Computed values

HfO$_{2}$ + 6.25 at.% Y (cation basis), orthorhombic Pbca, antipolar, with 1.56% of O sites empty to balance the dopant charge, epitaxial constraint: polar phase (001), biaxial strain -3%, orientation of lowest energy for this phase, 1 SQS, Hf$_{30}$Y$_{2}$O$_{63}$ by DFT (r2SCAN) (remark: not checked against measurements) → energy difference from the polar Pca2_1 film, E − E$_{film}$(Pca2_1) -79.9 meV per formula unit
low quartz (SiO$_{2}$), complex formed by a substitutional sulfur impurity at the oxygen site and an interstitial fluorine atom, q = 0, S = 1/2, approximately C1 symmetry by PBEsol on HSE06 geometries → total fluorine spin population 0.00 electrons, total oxygen spin population 0.21 electrons, total sulfur spin population 0.77 electrons, total silicon spin population 0.01 electrons
substitutional carbon on the oxygen site with additional hydrogen in the vicinity of the amorphous Al$_{2}$O$_{3}$/bixbyite In$_{2}$O$_{3}$(001) interface, depth into In$_{2}$O$_{3}$ (bixbyite) from interface 1: 6.2 Å by HISS (remark: one site in one model; a metastable level in HSE06; includes a wider rearrangement of the stack; an unsure charge correction; the same calculation in HSE06 missed its lab check) → ε(+4/+3) above E$_{V}$ of bixbyite In$_{2}$O$_{3}$ 1.53 eV
HfZrO$_{4}$ (Pc), complex formed by a substitutional tungsten impurity at the hafnium site and the oxygen vacancy, polar orthorhombic phase, Hf and Zr in alternate (001) planes, charge -2, on the O site with 2 Zr at 2.04 to 2.16 Å and 1 Hf at 2.13 Å, atom: Zr with 6 O at 2.19 to 2.50 Å and 1 W at 2.70 Å, 1.8 Å from the defect by DFT (r2SCAN) → QTAIM atomic charge of Zr in the ground state 2.17 e, Δq$_{Bader}$(Zr) relative to the pristine bulk -0.50 e